First-principles data

r2SCAN+rVV10 run on amorphous GeTeSe (atomic ratio Ge:Te:Se = 36:28:36) (remark: a learned potential made the glass; this method failed its lab check; its conductivities tend to be low) finished: Allen–Feldman thermal conductivity κAF at T = 100 K = 0.130 W m-1 K-1, Allen–Feldman thermal conductivity κAF at T = 150 K = 0.137 W m-1 K-1, Allen–Feldman thermal conductivity κAF at T = 200 K = 0.140 W m-1 K-1, Allen–Feldman thermal conductivity κAF at T = 250 K = 0.141 W m-1 K-1, Allen–Feldman thermal conductivity κAF at T = 400 K = 0.143 W m-1 K-1, Allen–Feldman thermal conductivity κAF at T = 500 K = 0.143 W m-1 K-1
r2SCAN+rVV10 run on amorphous Zr–Ta–Nb–O (18.1 at.% Zr, 9.3 at.% Ta, 3.7 at.% Nb and 68.8 at.% O) (remark: a learned potential made the glass; this method failed its lab check; its conductivities tend to be low) finished: Allen–Feldman thermal conductivity κAF at T = 600 K = 1.05 W m-1 K-1
r2SCAN+rVV10 run on amorphous GeTeSe (atomic ratio Ge:Te:Se = 43:17:40) (remark: a learned potential made the glass; this method failed its lab check; its conductivities tend to be low) finished: Allen–Feldman thermal conductivity κAF at T = 100 K = 0.146 W m-1 K-1, Allen–Feldman thermal conductivity κAF at T = 150 K = 0.155 W m-1 K-1, Allen–Feldman thermal conductivity κAF at T = 200 K = 0.159 W m-1 K-1, Allen–Feldman thermal conductivity κAF at T = 250 K = 0.161 W m-1 K-1, Allen–Feldman thermal conductivity κAF at T = 400 K = 0.163 W m-1 K-1, Allen–Feldman thermal conductivity κAF at T = 500 K = 0.163 W m-1 K-1
r2SCAN+rVV10 run on amorphous Al–Ta–O (16.7 at.% Al, 16.7 at.% Ta and 66.7 at.% O) (remark: a learned potential made the glass; this method failed its lab check; its conductivities tend to be low) finished: Allen–Feldman thermal conductivity κAF at T = 600 K = 0.924 W m-1 K-1
r2SCAN+rVV10 run on amorphous In–Zn–Sn–O (22.1 at.% In, 9.7 at.% Zn, 8.5 at.% Sn and 59.8 at.% O) (remark: a learned potential made the glass; this method failed its lab check; its conductivities tend to be low) finished: Allen–Feldman thermal conductivity κAF at T = 600 K = 0.880 W m-1 K-1
r2SCAN+rVV10 run on amorphous Ge30Ga15Se55 (remark: a learned potential made the glass; this method failed its lab check; its conductivities tend to be low) finished: Allen–Feldman thermal conductivity κAF at T = 600 K = 0.204 W m-1 K-1
r2SCAN+rVV10 run on amorphous Zr–Y–O (26.4 at.% Zr, 8.3 at.% Y and 65.3 at.% O) (remark: a learned potential made the glass; this method failed its lab check; its conductivities tend to be low) finished: Allen–Feldman thermal conductivity κAF at T = 100 K = 0.482 W m-1 K-1, Allen–Feldman thermal conductivity κAF at T = 150 K = 0.686 W m-1 K-1, Allen–Feldman thermal conductivity κAF at T = 200 K = 0.828 W m-1 K-1, Allen–Feldman thermal conductivity κAF at T = 250 K = 0.926 W m-1 K-1, Allen–Feldman thermal conductivity κAF at T = 400 K = 1.07 W m-1 K-1, Allen–Feldman thermal conductivity κAF at T = 500 K = 1.12 W m-1 K-1
r2SCAN+rVV10 run on amorphous Ti–La–Hf–O (17 at.% Ti, 12.4 at.% La, 6 at.% Hf and 64.6 at.% O) (remark: a learned potential made the glass; this method failed its lab check; its conductivities tend to be low) finished: Allen–Feldman thermal conductivity κAF at T = 600 K = 0.965 W m-1 K-1
r2SCAN+rVV10 run on amorphous Hf–Nb–O (21.2 at.% Hf, 10.4 at.% Nb and 68.4 at.% O) (remark: a learned potential made the glass; this method failed its lab check; its conductivities tend to be low) finished: Allen–Feldman thermal conductivity κAF at T = 600 K = 0.971 W m-1 K-1
r2SCAN+rVV10 run on amorphous Si–Zr–O (25.3 at.% Si, 8 at.% Zr and 66.7 at.% O) (remark: a learned potential made the glass; the cells have voids; this method failed its lab check; its conductivities tend to be low) finished: Allen–Feldman thermal conductivity κAF at T = 100 K = 0.396 W m-1 K-1, Allen–Feldman thermal conductivity κAF at T = 150 K = 0.531 W m-1 K-1, Allen–Feldman thermal conductivity κAF at T = 200 K = 0.624 W m-1 K-1, Allen–Feldman thermal conductivity κAF at T = 250 K = 0.692 W m-1 K-1, Allen–Feldman thermal conductivity κAF at T = 400 K = 0.817 W m-1 K-1, Allen–Feldman thermal conductivity κAF at T = 500 K = 0.864 W m-1 K-1
r2SCAN+rVV10 run on Ga30As5S65 glass (at.%) (remark: a learned potential made the glass; this method failed its lab check; its conductivities tend to be low) finished: Allen–Feldman thermal conductivity κAF at T = 600 K = 0.258 W m-1 K-1
r2SCAN+rVV10 run on amorphous Hf–Zr–O (20.7 at.% Hf, 12.7 at.% Zr and 66.7 at.% O) (remark: a learned potential made the glass; this method failed its lab check; its conductivities tend to be low) finished: Allen–Feldman thermal conductivity κAF at T = 100 K = 0.426 W m-1 K-1, Allen–Feldman thermal conductivity κAF at T = 150 K = 0.600 W m-1 K-1, Allen–Feldman thermal conductivity κAF at T = 200 K = 0.731 W m-1 K-1, Allen–Feldman thermal conductivity κAF at T = 250 K = 0.826 W m-1 K-1, Allen–Feldman thermal conductivity κAF at T = 400 K = 0.979 W m-1 K-1, Allen–Feldman thermal conductivity κAF at T = 500 K = 1.03 W m-1 K-1
r2SCAN+rVV10 run on amorphous Ti85Bi8Si7 oxide (remark: a learned potential made the glass; this method failed its lab check; its conductivities tend to be low) finished: Allen–Feldman thermal conductivity κAF at T = 600 K = 1.27 W m-1 K-1
r2SCAN+rVV10 run on amorphous Si–Al–O–N (31.5 at.% Si, 8.4 at.% Al, 29.5 at.% O and 30.7 at.% N) (remark: a learned potential made the glass; this method failed its lab check; its conductivities tend to be low) finished: Allen–Feldman thermal conductivity κAF at T = 100 K = 0.472 W m-1 K-1, Allen–Feldman thermal conductivity κAF at T = 150 K = 0.741 W m-1 K-1, Allen–Feldman thermal conductivity κAF at T = 200 K = 0.945 W m-1 K-1, Allen–Feldman thermal conductivity κAF at T = 250 K = 1.10 W m-1 K-1, Allen–Feldman thermal conductivity κAF at T = 400 K = 1.37 W m-1 K-1, Allen–Feldman thermal conductivity κAF at T = 500 K = 1.46 W m-1 K-1
r2SCAN+rVV10 run on amorphous Sn69Zn31 oxide (remark: a learned potential made the glass; this method failed its lab check; its conductivities tend to be low) finished: Allen–Feldman thermal conductivity κAF at T = 100 K = 0.441 W m-1 K-1, Allen–Feldman thermal conductivity κAF at T = 150 K = 0.585 W m-1 K-1, Allen–Feldman thermal conductivity κAF at T = 200 K = 0.685 W m-1 K-1, Allen–Feldman thermal conductivity κAF at T = 250 K = 0.755 W m-1 K-1, Allen–Feldman thermal conductivity κAF at T = 400 K = 0.863 W m-1 K-1, Allen–Feldman thermal conductivity κAF at T = 500 K = 0.896 W m-1 K-1
r2SCAN+rVV10 run on amorphous Al–Zr–O–N (39.9 at.% Al, 3.9 at.% Zr, 33.1 at.% O and 23 at.% N) (remark: a learned potential made the glass; this method failed its lab check; its conductivities tend to be low) finished: Allen–Feldman thermal conductivity κAF at T = 600 K = 1.73 W m-1 K-1
r2SCAN+rVV10 run on amorphous Hf–La–O–N (22.6 at.% Hf, 15 at.% La, 51.8 at.% O and 10.6 at.% N) (remark: a learned potential made the glass; this method failed its lab check; its conductivities tend to be low) finished: Allen–Feldman thermal conductivity κAF at T = 600 K = 0.876 W m-1 K-1
r2SCAN+rVV10 run on amorphous C63H22Si9N6 at 2.760 g/cm³ (remark: a learned potential made the glass; the glass is under strong stress; this method failed its lab check; its conductivities tend to be low) finished: Allen–Feldman thermal conductivity κAF at T = 100 K = 0.409 W m-1 K-1, Allen–Feldman thermal conductivity κAF at T = 150 K = 0.720 W m-1 K-1, Allen–Feldman thermal conductivity κAF at T = 200 K = 1.00 W m-1 K-1, Allen–Feldman thermal conductivity κAF at T = 250 K = 1.24 W m-1 K-1, Allen–Feldman thermal conductivity κAF at T = 400 K = 1.73 W m-1 K-1, Allen–Feldman thermal conductivity κAF at T = 500 K = 1.92 W m-1 K-1
r2SCAN+rVV10 run on amorphous Sn–In–W–Zn–O (17.4 at.% Sn, 6.7 at.% In, 6 at.% W, 3.4 at.% Zn and 66.4 at.% O) (remark: a learned potential made the glass; this method failed its lab check; its conductivities tend to be low) finished: Allen–Feldman thermal conductivity κAF at T = 600 K = 0.770 W m-1 K-1
r2SCAN+rVV10 run on amorphous Zr90Hf10 oxide (remark: a learned potential made the glass; this method failed its lab check; its conductivities tend to be low) finished: Allen–Feldman thermal conductivity κAF at T = 600 K = 1.22 W m-1 K-1
r2SCAN+rVV10 run on amorphous GeSbTeSe (atomic ratio Ge:Sb:Te:Se = 36:16:31:17) (remark: a learned potential made the glass; this method failed its lab check; its conductivities tend to be low) finished: Allen–Feldman thermal conductivity κAF at T = 100 K = 0.155 W m-1 K-1, Allen–Feldman thermal conductivity κAF at T = 150 K = 0.163 W m-1 K-1, Allen–Feldman thermal conductivity κAF at T = 200 K = 0.166 W m-1 K-1, Allen–Feldman thermal conductivity κAF at T = 250 K = 0.167 W m-1 K-1, Allen–Feldman thermal conductivity κAF at T = 400 K = 0.168 W m-1 K-1, Allen–Feldman thermal conductivity κAF at T = 500 K = 0.169 W m-1 K-1
r2SCAN+rVV10 run on amorphous Si–K–Na–O (22.2 at.% Si, 13.3 at.% K, 8.9 at.% Na and 55.6 at.% O) (remark: a learned potential made the glass; this method failed its lab check; its conductivities tend to be low) finished: Allen–Feldman thermal conductivity κAF at T = 600 K = 0.707 W m-1 K-1
r2SCAN+rVV10 run on amorphous AgTe (atomic ratio Ag:Te = 14:86) (remark: a learned potential made the glass; this method failed its lab check; its conductivities tend to be low) finished: Allen–Feldman thermal conductivity κAF at T = 100 K = 0.161 W m-1 K-1, Allen–Feldman thermal conductivity κAF at T = 150 K = 0.167 W m-1 K-1, Allen–Feldman thermal conductivity κAF at T = 200 K = 0.170 W m-1 K-1, Allen–Feldman thermal conductivity κAF at T = 250 K = 0.171 W m-1 K-1, Allen–Feldman thermal conductivity κAF at T = 400 K = 0.172 W m-1 K-1, Allen–Feldman thermal conductivity κAF at T = 500 K = 0.172 W m-1 K-1
r2SCAN+rVV10 run on amorphous Si95Mg5 oxide (remark: a learned potential made the glass; this method failed its lab check; its conductivities tend to be low) finished: Allen–Feldman thermal conductivity κAF at T = 600 K = 1.16 W m-1 K-1